amorphous SiO2 surface bearing 4.1 OH groups per nm², reaction O-H* + Zr(NMe2)4 → O-Zr(NMe2)3* + HNMe2 (Zr(NMe2)4 = tetrakis(dimethylamido)zirconium) at a full inhibitor layer of (dimethylamino)trimethylsilane (bound by SiMe3(NMe2) + H* → SiC3H9* + C2H7N; 2.8 per nm²), less one molecule per cell,, at a gas pressure of 10 Pa, in a 1.45 nm² simulation cell | transition-state theory on r2SCAN+rVV10 (remark: not checked against measurements; one patch of a glass that a learned potential made; the slab has a lower form; with estimated vibrations) | Arrhenius activation energy for desorption of the gaseous product at 250 °C: 0.72 eV | log₁₀ of the Arrhenius prefactor for desorption of the gaseous reaction product, in s⁻¹, at 250 °C: 17.4 | log10 of the rate coefficient for desorption of the gaseous product in s⁻¹ at 250 °C: 10.4